According to scalar-relativistic CCSD(T), a pair of neutral Cl and Ti atoms in vacuum (lowest state identified, atoms colliding head-on, vs. initial relative kinetic energy) (remark: not checked against measurements; less sure, as one determinant describes the pair poorly) has a turning-point distance for a collision energy of 1 eV of 1.647 Å and a turning-point distance for a collision energy of 3 eV of 1.581 Å.
According to LAK on r²SCAN geometries, an O atom (bonded to 2 In, 1 Ga and 1 Zn at 1.85 to 2.37 Å) in low-density non-crystalline InGaZnO4 (mass density 4.75 g/cm³) (quenched sample no. 5, free of defects) (remark: such values missed their lab check; a learned potential made the glass) has an electric quadrupole coupling constant C_Q of the O-17 nucleus of -2.01 MHz.
According to transition-state theory on optB88-vdW//r²SCAN+rVV10, the reaction AcOH → OAc* + H* (by O-H scission; AcOH = acetic acid) on amorphous MoO3 with 4.1 OH/nm² (model of the native oxide on Mo) (1.46 nm² supercell, gas pressure 10 Pa) (remark: r2SCAN+rVV10 missed its lab check on sticking probabilities; a lower path may exist; one patch of a glass that a learned potential made; with estimated vibrations) has a log10 of the rate constant from the adsorbed state in s⁻¹ at 250 °C of 6.3.
At the rev-vdW-DF2//r²SCAN+rVV10 level, the reaction HfCl4 → HfCl3* + Cl* at a full inhibitor layer of butylphosphonic acid (bound by BuPO3H2 → PC4H10O3* + ½ H2; 5.4 per nm²), less one molecule per cell, on clean Cu(111) surface (1.48 nm² supercell) (remark: not checked against measurements; the inhibitors move aside, over an unknown barrier; the reference layer relaxed to a lower form) shows an energy of the adsorbed products relative to the separated reactants of -1.30 eV.
At the DD-PBE0 on HSE06 geometries level, Mn at an interstitial site (Mn(i)) in diamond cubic Si (charge 0, spin 3/2, about C3v symmetry, nucleus: Mn with 10 Si at 2.42 to 2.79 Å, part of the defect and with the most spin) (remark: not checked against measurements) shows an e²Qq/h (⁵⁵Mn) of 24.8 MHz.
At the rev-vdW-DF2 level, CH2NH2* dissociation into CH2* and NH2* on W(110) shows a C-N bond length in the transition state (breaking bond) of 2.08 Å, a rigid-slab imaginary frequency at the first-order saddle point, given as a positive number of 424 cm-1, a net Bader charge of the adsorbate at the transition state of -0.77 e and a change in forward activation energy on including zero-point energy of -0.13 eV.
At the optB88-vdW//r²SCAN+rVV10 level, the reaction O-H* + HfCp2Me2 → O-Hf(C5H5)Me2* + CpH (HfCp2Me2 = bis(cyclopentadienyl)dimethylhafnium) on methylated a-SiO2 (SiOCH model) with 2.8 Si-CH3 and 1.4 OH per nm² (1.45 nm² supercell) (remark: r2SCAN+rVV10 missed its lab check on barriers; one patch of a glass that a learned potential made; the slab may have a lower form) shows an activation barrier from the adsorbed state of 1.08 eV and an apparent barrier (transition state vs. separated reactants) of 0.15 eV.
At the r2SCAN level, P incorporated on the C sublattice adjacent to interstitial C (P(C)–C(i)) in 4H-SiC in P6_3mc (4H phase, q = -1, C lattice site with 4 C–Si distances of 1.88–1.90 Å) shows a mean Bader charge on 2 C atoms at 4.1 Å from the defect centre of -2.75 e and a Bader charge of one Si atom 4.3 Å from the defect center of 2.71 e.
According to a collision-limit estimate on ωB97M(2)//PBE0-D3(BJ), the gas-phase reaction W(vtms)(CO)5 → W(vtms)(CO)4 + CO (vtms: vinyltrimethylsilane) (remark: not checked against measurements) has a maximum possible log10 k∞ at 200 °C, k∞ in s⁻¹ of 3.3, a maximum possible log10 k∞ at 300 °C, k∞ in s⁻¹ of 5.8 and a maximum possible log10 k∞ at 400 °C, k∞ in s⁻¹ of 7.6.
At the PBE0-D3(BJ)//ωB97X-D3(BJ) level, the ionizing collision of an electron with a free FeCl(CO)4 molecule producing Fe(CO)4 + Cl⁺ + 2e (remark: not checked against measurements; a ground state's spin is unsure) shows a thermochemical reaction threshold ΔE(0 K) of 16.04 eV.
At the r²SCAN on r²SCAN+rVV10 geometries level, a surface Ru atom (bonded to O and 9 Ru, and to N of the adsorbate; 0.9 Å below the adsorbate-free surface's top heavy atom; one of 2 alike) beside the adsorbed product of the step Ti(NMe2)4 → Ti(NMe2)3* + NMe2* on (2×2)-O/Ru(0001) (0.25 ML, hcp hollow) (coverage 0.99 × 10¹⁴ cm⁻²) (remark: the product may have lower forms) shows a Bader charge on Ru in the ground state of 0.29 e and a Bader atomic charge q(Ru) in the core-hole final state, hole charge counted of -0.01 e.
At the r²SCAN-D4//ωB97X-D3(BJ) level, the gas-phase ion-pair formation e⁻ + RhCp(CO)(N2) → RhCp(N2)⁻ + CO⁺ + e⁻ (remark: not checked against measurements) shows a thermochemical reaction threshold ΔE(0 K) of 14.95 eV.
According to r2SCAN, S substituting for Si at the (101) twin boundary in MnP-type NiSi (one solute atom per 1.01 nm²) (remark: not checked against measurements; the fracture surfaces are metastable) has a change in ideal work of separation per segregant atom, Rice-Wang thermodynamic model, segregant remaining at its as-fractured site (negative if embrittling) of -1.63 eV, an areal change in separation energy caused by the solute, with no solute rearrangement to other sites on the fracture surface of -0.26 J m⁻² and a surface segregation energy from a substitutional site in bulk NiSi, solute left at its as-cleaved site (negative if bound) of -1.95 eV.
According to PBEsol on HSE06 geometries, Mn on Ga's site in beta-Ga2O3 in C2/m (charge 0, spin 2, on the Ga site with 6 O at a mean 2.00 Å, about C1 symmetry, nucleus: Ga with 4 O at 1.83 to 1.87 Å, 3.31 Å from the atom with the most spin) has a ⁶⁹Ga quadrupolar coupling constant CQ of 15.6 MHz and a Voronoi spin population of the atom of 0.006 electrons.
At the ωB97M-V//ωB97X-D3(BJ) level, the gas-phase dissociative electron attachment e⁻ + W(CO)2(NH3) → W(CO)(NH3)⁻ + CO (remark: not checked against measurements; spin-contaminated) shows a thermochemical reaction threshold ΔE(0 K) of 1.44 eV.
At the r2SCAN level, Be substituting for Ga at the I2 intrinsic stacking fault on (0001) in GaN in P6_3mc (in the q = -1 charge state) shows a Bader charge of Be at the site nearest the fault plane of 1.73 e, a dNN(Be), site closest to fault plane of 1.826 Å, a Bader charge on Be in the bulk-like region far from the fault of 1.74 e and a Be nearest-neighbour distance far from the fault plane of 1.829 Å.